Simulation summary

Within r²SCAN, incorporated water (one molecule, as H2O or two hydroxyls) in amorphous In-Ga-Zn-O with [In]:[Ga]:[Zn] = 2:1:2 (at a site beside a void where it rests at charge 0 as two hydroxyls, with O bonded to Ga at 1.85 Å, Zn at 1.97 Å, and O bonded to Zn at 2.01 Å, In at 2.13 Å) (remark: a learned potential made the glass; not checked against measurements, and a related check on crystals missed; one site in one model) is found to have an E(2 OH) − E(intact molecule) of -0.47 eV.